Calculated properties

## SiH3 on iridium(111) with a Me-amd precoverage of 2.5 per nm², 1.61 nm² cell, Me-amd: N,N'-dimethylacetamidinate
rev-vdW-DF2 results
remark: a bond is so stretched that an adsorbate may be little more than its pieces
total net Bader charge summed over the adsorbate atoms: 0.63 e
ΔΦ (after minus before adsorption): 0.02 eV
highest harmonic vibrational frequency of the adsorbate: 2036 cm^-1

## a-SiO2 functionalized with OH at 4.1 groups/nm², surface O atom (bonded to Si, and to Ta of the adsorbate; accepting an H bond from O; 0.2 Å below the adsorbate-free surface's top heavy atom; one of 2 alike) beside the adsorbed product of the step O-H* + O-Ta(NMe2)4* → (O)2Ta(NMe2)3* + HNMe2 (earlier: Ta(NMe2)5 binds at O-H and loses NMe2 as HNMe2), adsorbed at a surface density of 0.69 × 10¹⁴ per cm²
r²SCAN+rVV10 results
remark: one small patch, and a learned potential made the glass; the surface is metastable, as it has a lower form; the product may have lower forms
internuclear distance of the oxygen-silicon bond: 1.59 angstrom
O(surface)-Ta(adsorbate) bond distance: 2.10 angstrom
hydrogen-bond distance to the H of the donor O–H group: 1.82 angstrom

## a-In–Ga–Zn–O with cation ratio In:Ga:Zn = 2:3:1, In atom (bonded to 6 O; to 5 O without the defect; 3.38 Å from the defect) at an O vacancy (charge +2; the missing O was bonded to 2 In, 1 Ga and 1 Zn; nearest metals In at 2.3 Å, In at 2.6 Å, Zn at 2.7 Å, Ga at 2.7 Å and In at 3.4 Å)
LAK on r²SCAN geometries results
remark: such values missed their lab check, which had only other elements; a learned potential made the glass
QCC C_Q for In-115: 204 MHz

## diffusion of Zn along the (10-12)[1-210] symmetric tilt GB in hcp Ru
RPBE results
remark: the same calculation in r2SCAN missed its lab check
substitutional Zn energy relative to the most stable Zn site there: 0.00 eV
excess energy of the Zn_Ru–V_Ru defect complex over the most favorable Zn state there: 1.27 eV
ΔE of the Zn interstitial or interstitialcy vs. the most stable Zn configuration there: 3.50 eV

## a-In–Ga–Zn–O with cation ratio In:Ga:Zn = 5:1:6, hydroxyl's O at interstitial H (charge -1; with two electrons trapped on metals)
r²SCAN ΔSCF results
remark: a learned potential made the glass; most sites may ionize in a larger cell; some sites aren't minima in HSE06; most sites include a lasting rearrangement of the glass; most sites are probably less stable than at charge +1
O 1s XPS BE shift variability between sites (1 SD, n = 31): 0.53 eV

## the aqueous cleavage of the Si-Si bond of SiH(OH)-Si on an edge of a ten-atom cage cut from silicon and capped with H, as on a (100) face (a cluster model of silicon) by HF2⁻ with NH4⁺, 3 further explicit waters, etchant at 1 mol/L, its parts already together, associative path
LC-ωPBE-D3(BJ)/SMD//B3LYP-D4 results
remark: this method missed its lab check
complexation free energy at 25 °C (reactant complex minus separated reactants): 18.7 kJ mol⁻¹
first transition-state Gibbs energy referenced to infinitely separated reactants (silicon–fluorine bond formation and 2 hydrogen transfers, 25 °C): 52.6 kJ mol⁻¹
G_rel of the 1st intermediate (adduct, T = 25 °C, referenced to separated reactants): 47.8 kJ mol⁻¹
Gibbs free energy of TS2 (Si–Si bond cleavage) relative to the separated reactants at 25 °C: 86.1 kJ mol⁻¹
free energy of intermediate 2, with the bond cleaved and a new group on the centre, relative to the isolated reactants at 25 °C: 71.6 kJ mol⁻¹
Gibbs free energy of TS3 (2 H transfers) relative to the separated reactants at 25 °C: 72.3 kJ mol⁻¹

## ScAl7N8 [Cm, #8], point defect Sr_Al, ordered compound, not a random alloy, Wyckoff site 2a, 4 × N at d_avg = 1.91 Å
HSE06 results
remark: this charge state isn't settled
distance between Sr and its nearest neighbor N in the -1 charge state: 2.30 angstrom
displacement of Sr from the lattice site in charge state -1: 0.05 angstrom

## P4mm PbTiO3(001) ferroelectric capacitor with RuO2-terminated SrRuO3(001) top and bottom electrodes in short circuit, PbO-terminated film of 17 cation planes between cubic perovskite SrRuO3 electrodes strained to fit it, abrupt single-domain, a full Ca layer substituting the film's top terminal cations, P pointing toward the bottom electrode
r²SCAN+rVV10 results
remark: not checked against measurements; a band edge is near the Fermi level in r2SCAN+rVV10, so carriers may spill into the film
film-center-to-bulk ratio of out-of-plane polarization: 68 %

## GaN [P63mc], recoiling N atom, wurtzite structure, bonded to 4 Ga, 192-atom cell at 0 K, kicked about 3° off [11-20], 38° from pointing at a bonded neighbour, on a line that passes 0.2 Å from the N atom 3.2 Å ahead, one trajectory after a recoil of 15.7 eV
r²SCAN molecular dynamics results
potential energy relative to the perfect crystal at 293.84 fs: 11.20 eV

## 4H-SiC [P63mc], B on C's site next to a vacancy of C, on the quasi-cubic site of C and the quasi-cubic site of C, net spin 0 μB at charge +1 and 1 μB at charge 0
DD-r²SCAN results
configuration coordinate displacement ΔQ for the +1/0 transition: 1.75 amu^½ Å
ΔR_max between charge states +1 and 0: 0.16 angstrom

## rhodium metal [Fm-3m, #225], Mn–Mn solute pair (both atoms on Rh lattice sites), supercell size: 108 sites
r²SCAN results
d(Mn–Mn) in the lowest-energy structure found: 4.65 angstrom

## clean (111) surface of palladium, O atom (in C5O5W; bonded to C; O-C 1.16 Å; one of 4 alike) of reacted W(CO)6 (split into C5O5W (on Pd) and CO (on Pd)), adsorbed at a surface density of 0.95 × 10¹⁴ per cm²
r²SCAN+rVV10 results
remark: other products may be lower
Δz above the uppermost heavy atom of the adsorbate-free surface: 3.0 angstrom

## perovskite cell of 8 SrZrO3 units with co-substitution of 1 Zr by In and 1 O by F, zero-stress geometry in P1, lowest-energy atomic arrangement found, axes chosen so that apc ≤ bpc ≤ cpc
LDA results
remark: the same calculation in r2SCAN+rVV10 missed its lab check
soft-mode wavenumber along a: 213 cm^-1
soft-mode frequency along the b axis: 218 cm^-1
soft-mode wavenumber along c: 117 cm^-1
soft-mode fraction of the ionic dielectric constant along a: 0.20
b-axis soft-mode contribution normalized to the b-axis ionic dielectric constant: 0.11
Δε_soft/ε_ion along c: 0.16

## monoclinic ZrO2 [P21/c], Ga on Zr's site next to a vacancy of O, charge -2, spin 1/2, on the O site with 3 Zr at a mean 2.09 Å, about C1 symmetry, nucleus: Zr with 6 O at 2.11 to 2.26 Å, with the most spin
HSE06 results
remark: not checked against measurements
quadrupole interaction constant eQV_zz/h for zirconium-91: -48.7 MHz
nuclear quadrupole coupling asymmetry η: 0.39

## bond-breaking step that turns adsorbed CH2C(O)CHCCH into adsorbed CH2C(O)CHCC plus hydrogen adatom on Al/Ru-terminated RuAl(110)
r²SCAN+rVV10//rev-vdW-DF2 results
remark: the same calculation in rev-vdW-DF2 missed its lab check; the slab's lower magnetic state isn't used
activation energy from the adsorbed reactant: 0.44 eV

## H-capped Si(110) (one H per top Si) after extra H uptake of 6.4 per nm², recoil ejection of SiH3 from the surface, one run with SiH3 recoiling as a unit at an initial 5.11 eV along the outward normal, bound to the surface by 1 Si–Si bond, its Si starting 1.36 Å below the uppermost atom, 1.25 nm² supercell at 0 K
r²SCAN molecular dynamics results
normal kinetic energy of SiH3 at 9.19 fs: 4.60 eV
normal kinetic energy of SiH3 at 19.71 fs: 3.58 eV
normal kinetic energy of SiH3 at 31.65 fs: 2.57 eV
normal kinetic energy of SiH3 at 44.49 fs: 1.76 eV
normal kinetic energy of SiH3 at 62.03 fs: 1.09 eV
normal kinetic energy of SiH3 at 84.03 fs: 0.70 eV

## MFM capacitor at V = 0 (film: Pca21 Hf0.5Zr0.5O2 (001), both electrodes: W (110)), 8 cation planes thick, ordered alloy, bcc W strained to fit the film, abrupt single-domain model, polarization relative to cubic fluorite, Ta replacing the metal in the top electrode's first plane
PBEsol on r²SCAN+rVV10 geometries results
remark: not checked against measurements; such voltages were far off in lab checks, mostly with the wrong sign
built-in potential difference at zero D field (electron SBH, top minus bottom): -0.30 V

## MgZnO2 (Pmc2₁) with Mo replacing 3.12% of the Zn atoms, a dopant density of 6.6×10²⁰ cm⁻³, ordered alloy, periodic array of neutral dopants, at the undoped r2SCAN lattice, site symmetry 1, no spin-orbit coupling
LAK on r²SCAN geometries results
remark: the same calculation in HSE06 missed its lab check; another form is close in energy, and other methods may prefer it
Moss–Burstein shift from rigid-band filling of the pure host to the same electron concentration: 0.746 eV
Drude effective mass of the dopant-free host with as many conduction electrons, modelled with rigid bands: 0.441 m₀
unscreened plasma frequency ħω_p (rigid-band model of the undoped host, same electron density): 1.44 eV

## intermediate of the gas-phase ligand exchange MoOF4 + Al(N(CH3)2)3 → MoO(N(CH3)2)F3 + Al(N(CH3)2)2F, in the singlet state, with the new bonds and those yet to be cleaved
PW6B95-D3(BJ)//ωB97X-D3(BJ) results
remark: not checked against measurements
H(298 K) − ΣH(free reactants, 298 K): -177.2 kJ mol⁻¹

## single O vacancy near where noncrystalline Al2O3 meets the (001) face of SnO, 2.8 Å into the SnO from interface 2, site bonded to 4 Sn
HISS results
remark: one site in one model; one charge is only metastable; not converged with the cell's size; the same calculation in HSE06 missed its lab check
thermodynamic charge-state transition energy (+2/+1) from the valence band top of SnO: -0.13 eV

## Si(OH)2F-OH(aq) hydrolysis via Si–O scission, 3 additional explicit water molecules, pure water, associative mechanism
ωB97M-V/SMD//B3LYP-D4 results
remark: this method missed its lab check; the change with temperature is unreliable
ΔG‡ at 80 °C (maximum rise in G from the reactants or any prior minimum): 70.5 kJ mol⁻¹
log10 of the per-bond transition state theory rate in s⁻¹ at 80 °C in pure H2O: 2.4
ΔG‡ at 160 °C (maximum rise in G from the reactants or any prior minimum): 86.7 kJ mol⁻¹
log10 of the per-bond transition state theory rate in s⁻¹ at 160 °C in pure H2O: 2.5

## HfO2/SiO2 bilayer on (001)-oriented Si0.5Ge0.5 epitaxially strained to the Si lattice, Si atom (bonded to 1 O at 1.65 Å, 2 Ge at 2.39 to 2.42 Å and 1 Si at 2.48 Å; 1.3 Å from the defect's centre; 0.4 Å into the Si0.5Ge0.5 from the Si0.5Ge0.5/SiO2 interface at the channel's upper face) at an O vacancy (charge 0; 0.1 Å into the amorphous SiO2 from the Si0.5Ge0.5/SiO2 interface at the channel's upper face) in a stack
PBEsol ΔSCF on HSE06 geometries results
remark: atoms' shifts narrowly missed their lab check; one small model of the interface; the alloy is an ordered stand-in; the frozen core made Si's shifts 12% too large in test molecules
ΔEB(Si 2p) with respect to the mean EB inside the Si0.5Ge0.5 without the defect: 0.98 eV
initial-state Si 2p CLS vs. the mean line of the defect-free Si0.5Ge0.5 interior: 0.71 eV
core-hole screening term in the silicon 2p photoemission shift from the mean line inside the Si0.5Ge0.5 before the defect is introduced: 0.27 eV

## diamond-cubic germanium [Fd-3m, #227], C_Ge–S_Ge center, spin-polarized, total moment 1 μB at charge state +1 and 0 μB at charge state 0
HISS results
remark: such values missed their lab check
Franck–Condon shift dFC in charge state +1, from the geometry of charge state 0: 0.15 eV
electron–phonon coupling strength (Huang–Rhys factor) in charge state +1, from the geometry of charge state 0: 6.7
effective phonon energy at charge +1, +1/0 configuration coordinate: 22 meV
Franck–Condon shift dFC in charge state 0, from the geometry of charge state +1: 0.16 eV
electron–phonon coupling strength (Huang–Rhys factor) in charge state 0, from the geometry of charge state +1: 6.4
effective phonon energy at charge 0, +1/0 configuration coordinate: 24 meV

## amorphous In-Ga mixed oxide with a molar In-to-Ga ratio of 2:1, O atom (bonded to 2 In and 2 Ga at 1.87 to 2.33 Å), melt-quench model no. 4, without defects
r²SCAN results
remark: such values missed their lab check; a learned potential made the glass
¹⁷O quadrupole coupling C_Q (eQV_zz/h): -2.62 MHz
asymmetry parameter of the nuclear quadrupole interaction: 0.66

## amorphous In-Ga-Zn oxide (In:Ga:Zn = 1:4:1), O atom (neighbours Ga at 1.84 Å (which has 4 O), Ga at 1.87 Å (4 O), Ga at 2.04 Å (6 O)), defect-free, quenched sample 3, 1 eV broadening, energy scale calibrated to ZnO's measured peak
LAK with a full core hole on r²SCAN geometries results
remark: not checked against measurements; a learned potential made the glass
O K-edge σ_abs at peak 1 of 2: 1.32 Mb
oxygen K-edge photoabsorption cross section at peak 2 of 2: 0.77 Mb

## tantalum nitride [P-62m, #189], point defect Re_Ta, lowest-energy inequivalent site, rich limits bounded by the elemental phases or spontaneous vacancy formation, competing compounds not considered
RPBE on r²SCAN geometries results
remark: not checked against measurements; may not be converged with the cell's size
solution energy of Re under Ta-rich conditions, relative to bulk Re: 3.09 eV
solution energy of Re under N-rich conditions, relative to bulk Re: 1.13 eV

## monoclinic HfO2 [P21/c], Ca on Hf's site next to interstitial H, charge 0, spin 1/2, about C1 symmetry
HSE06 results
remark: this charge is never the stable one
net unpaired spin on all calcium atoms combined: 0.01 electrons
net unpaired spin on all hydrogen atoms combined: 0.00 electrons
net unpaired spin on all hafnium atoms combined: -0.03 electrons
net unpaired spin on all oxygen atoms combined: 1.03 electrons

## the first transition state in the aqueous cleavage of the Ge-O bond of Ge(OH)3-OGe(OH)3 (a cluster model of GeO2) by OH⁻, 2 further explicit waters, etchant at 1 mol/L, associative path; at this point: Ge-O forms and H transfer
ωB97M-V/SMD//B3LYP-D4 results
Ge-O Wiberg bond order (bond to the leaving group): 0.69
IAO-derived charge of the germanium center: 1.71 e
q_IAO(leaving O): -0.97 e
Ge-O Wiberg bond order (forming bond): 0.37

## a-Al2O3 functionalized with OH at 7.2 groups/nm², surface O atom (bonded to 2 Al, and to Zn of the adsorbate; 2.2 Å below the adsorbate-free surface's top heavy atom) beside the adsorbed product of the step O-H* + ZnEt2 → O-ZnEt* + C2H6, adsorbed at a surface density of 0.90 × 10¹⁴ per cm²
r²SCAN+rVV10 results
remark: one small patch, and a learned potential made the glass; the surface is metastable, as it has a lower form; the product may have lower forms
shortest O-Al bond distance: 1.78 angstrom
distance from O to its farthest bonded Al neighbor: 1.83 angstrom
O(surface)-Zn(adsorbate) bond distance: 1.98 angstrom

## amorphous Ga-Zn mixed oxide with a molar Ga-to-Zn ratio of 1:1, O atom (bonded to 3 Ga; 2.57 Å from the defect) at interstitial H (charge -1; as H on metal; nearest metals Ga at 1.5 Å, Zn at 2.1 Å, Ga at 2.7 Å, Zn at 2.9 Å and Ga at 3.1 Å)
r²SCAN results
remark: not checked against measurements; a learned potential made the glass; usually not the lowest form at this charge; without the cell's charged background, about 0.2 eV higher per unit of positive charge; with the core hole its sign may differ
initial-state oxygen 1s core-electron binding energy minus its mean value in the film without defects: 0.10 eV
initial-state ΔBE(O 1s) vs. the same atom without the defect: -0.73 eV

## aqueous [Zr(C6H4NO2)(OH)3(H2O)], octahedral, singlet, ligand bound by 1 carboxyl O and 1 ring N; ligand, in any protonation state: picolinate
ωB97M-V/SMD//B3LYP-D4 with 12 explicit outer waters results
intrinsic atomic orbital charge summed over the explicit outer waters: 0.00 e

## amorphous In-Zn oxide (In:Zn = 2:1), Zn atom (neighbours O at 1.90, 1.90 and 1.96 Å; nearest metal Zn at 2.95 Å; 2.38 Å from the defect) at an O vacancy (charge +2; the missing O was bonded to 2 In and 1 Zn; nearest metals In at 2.1 Å, Zn at 2.4 Å, In at 3.0 Å, Zn at 3.0 Å and In at 3.2 Å)
HSE06 ΔSCF on r²SCAN geometries results
remark: not checked against measurements; a learned potential made the glass; includes a lasting rearrangement of the glass; without the cell's charged background, about 0.2 eV higher per unit of positive charge
core-electron binding energy shift ΔCEBE of Zn 2p from the Zn mean in the defect-free film: 0.60 eV